First-principles data

Formula	Space group	Functional	Result
IrZnTeO₆	#163	r2SCAN	net magnetization 0.00 μ_B/atom
InY₃N₂	#194	r2SCAN	E_form -1.47 eV/atom
Fe₄MnSc	#216	r2SCAN	E_form -0.01 eV/atom
Pd₂CaGe₂	#139	r2SCAN	electronic density of states at the Fermi level N(E_F) 0.50 per eV per atom